acetylacetone (enol) adsorbed on hydroxylated monoclinic HfO2(-111), with 2.3 terminal OH and 2.3 bridging OH per nm² (associative (non-dissociative) adsorption at 0.76 nm⁻²) was studied in r2SCAN+rVV10 (remark: not checked against measurements; at best metastable, as a reacted form is lower in r2SCAN+rVV10; a bond of the surface opens), where its adsorption energy, negative when adsorption is favourable equals -1.52 eV.

Within r2SCAN meta-GGA, the Te_{O} defect in quartz (silica) (space group P3221) (charge-state-specific ground-state geometry) (remark: not checked against measurements) is found to have a minimum principal component of the elastic dipole tensor for q = 0 (positive = expansive) of 7.3 eV, an intermediate principal elastic dipole component, charge 0 (sign convention: positive = expansive) of 10.4 eV and a largest eigenvalue of the defect force-dipole tensor at charge 0 (positive when the defect expands the lattice) of 19.3 eV.

The Mo_{Zr} defect in monoclinic zirconia (space group P21/c) (total spin moment of 1 μB in the +1 charge state and 2 μB in the 0 charge state) was studied in r2SCAN meta-GGA, where its mass-weighted lattice relaxation ΔQ between the +1 and 0 charge states equals 1.61 amu^½ Å and its ΔR_max between charge states +1 and 0 equals 0.11 Å.

a single adsorbed gold atom on bare (0001)-oriented theta-TaN terminated by its tantalum plane was studied in r2SCAN+rVV10 (remark: this method missed its lab check on metal adatoms; the program warned about an electronic state; the slab's magnetism may be an artefact), where its energy of adsorption from the free atom (negative for stable adsorption) equals -4.724 eV.

6.9 O/nm² at the interface of two hcp Ru(10-10) crystals (bottom layer named first, in-plane close-packed directions parallel) was studied in r2SCAN meta-GGA (remark: an idealized interface), where its q_Bader(O), interlayer average equals -0.90 e and its minimum O-Ru internuclear distance equals 1.96 Å.

Within ωB97X-D3(BJ), gaseous In(OH)2 (name: dihydroxoindium) is found to have a q_Hirshfeld(In) of 0.56 e, a Hirshfeld charge per hydroxo ligand of -0.28 e, a Hirshfeld spin density on In of 0.66 and a Hirshfeld spin density on each hydroxide ligand of 0.17.

Within harmonic transition-state theory on optB88-vdW//rev-vdW-DF2, CCC* → C2* + C* on Al-terminated γ-TiAl(110) (remark: the same calculation in rev-vdW-DF2 missed its lab check on barriers; the surface itself rearranges; a much lower path may exist) is found to have a log10 of the rate constant of the forward reaction in s⁻¹ at 200 °C of -2.0, a log10 of the rate constant of the forward reaction in s⁻¹ at 300 °C of 0.7, a log10 of the rate constant of the forward reaction in s⁻¹ at 400 °C of 2.6 and a log10(k_rev/s⁻¹) at 300 °C, per site at unit coverages of 2.8.

The reaction SiH2(NEt2)2 → C8H21N2Si* + H* (by C-H scission; SiH2(NEt2)2 = bis(diethylamino)silane) at a full inhibitor layer of butanethiol (bound by BuSH → C4H9S* + ½ H2; 5.9 per nm²), less one molecule per cell, on bare Mo(110) surface (1.54 nm² supercell, gas pressure 10 Pa) was studied in transition-state theory on optB88-vdW//r2SCAN+rVV10 (remark: not checked against measurements; an unconfirmed saddle; with estimated vibrations), where its Arrhenius Ea of the reaction from the adsorbed state at 250 °C equals 1.55 eV, its log10(k/s⁻¹) from the adsorbed state at 250 °C equals -3.3, its log10 of the reverse rate constant in s⁻¹ at 250 °C equals 4.0 and its decadic logarithm of the reaction probability per incident molecule at 250 °C equals -15.8.

Within r2SCAN meta-GGA, an N vacancy in a stack of amorphous HfO2 and amorphous SiO2 between TiN(001) electrodes with 1.7 more O per nm² (in the electrode's outer plane at interface 1 (with the amorphous HfO2), at a site bonded to 5 Ti, 8.6×10¹³ per cm²) (remark: one site in one model; not checked against measurements) is found to have a defect formation energy for electrons exchanged with the electrode Fermi level, with respect to N2 molecules of 2.95 eV.

Shear displacement by [100] across the (001) plane in tin dioxide (SnO2) (space group P42/mnm) (interplanar spacing 1.60 Å at the slip plane) was studied in r2SCAN meta-GGA (remark: not checked against measurements), where its unstable SFE with both in-plane and out-of-plane relaxation equals 4309 mJ/m² and its normalized displacement at the GSFE curve maximum, with sideways relaxation also allowed equals 0.5.

F-43m InAs containing 5.6×10²⁰ cm⁻³ of S_As defects (3.12% of As sites) (periodic impurity array (q = 0), undoped r2SCAN+rVV10 latt. params., w/o SOC) was studied in r2SCAN meta-GGA (remark: not checked against measurements; the sampled k-points may miss some valleys), where its EF − E_CBM equals 1.332 eV.

Within LAK on r2SCAN geometries, an O atom (bonded to 4 In; 3.68 Å from the defect) at an O vacancy (charge 0; the missing O was bonded to 3 In; nearest metals In at 1.7 Å, In at 2.1 Å, In at 2.3 Å, In at 3.3 Å and In at 4.0 Å) in In2O3 with an amorphous structure (remark: such values missed their lab check; a learned potential made the glass; the structure isn't a minimum in HSE06; it may ionize in a larger cell) is found to have a ¹⁷O quadrupolar coupling constant C_Q of 4.25 MHz.